{"formula": "GaN", "case": "P incorporated on the N sublattice paired with a Ga self-interstitial (P(N)–Ga(i)), net spin moment: 1 μB for charge +2, 0 μB for charge +1", "xc": "HISS", "remark": "one charge is never the lowest (negative U); this method missed its lab check", "E(2+/1+) - E_VBM [eV]": 2.21, "E_CBM - E(2+/1+) [eV]": 1.85}
{"formula": "a-GaZnO (Ga:Zn = 5:1)", "case": "Ga atom (bonded to 4 O; 3.97 Å from the defect) (the higher in coupling of 2 such) at an O vacancy (charge 0; the missing O was bonded to 3 Ga and 1 Zn; nearest metals Ga at 1.6 Å, Ga at 1.8 Å, Ga at 2.1 Å, Zn at 2.7 Å and Ga at 3.5 Å)", "xc": "r2SCAN", "remark": "such values missed their lab check; a learned potential made the glass", "⁷¹Ga quadrupolar coupling constant C_Q [MHz]": 24.4, "ηQ": 0.46}